Computed values

triclinic HgGe₂Si₂O₇ (P-1), gap: HSE06, wavelength: 589, thickness: 500 by an independent-particle absorption spectrum (r²SCAN, shifted to HSE06's gap) → computed energy of the absorption threshold above the fundamental gap 0.17 eV, RI at 589 nm 1.80, birefringence Δn at 589 nm 0.336
hexagonal Rb₃MgTiBr₉ (P6₃22) by an independent-particle absorption spectrum (r²SCAN, shifted to HSE06's gap) → computed energy of the absorption threshold above the fundamental gap 0.14 eV, birefringence Δn at 589 nm 0.018, RI at 589 nm 2.02